Compound	Symmetry	System	Theory	Change in cell volume [%]
carbon oxysulfide	R3m, No. 160	3 GPa	HSE06+D3	-23.81
NbRu5CoAl5	I-4m2, No. 119	3 GPa	r2SCAN meta-GGA	-1.303